DFT results

Rh(hfac)(CO)2 adsorbed on Rh(111) precovered with 7.6 O per nm², 1.57 nm² cell, hfac: hexafluoroacetylacetonate | rev-vdW-DF2 (remark: the layer rearranges into a higher form than its reference, and a lower one may exist; the layer has a lower arrangement that the search missed; the search may have missed a lower arrangement of the layer) | q_Bader(ads) -0.11 e | ΔΦ (after minus before adsorption) -0.15 eV | top harmonic vibrational frequency of the adsorbed species 3141 1/cm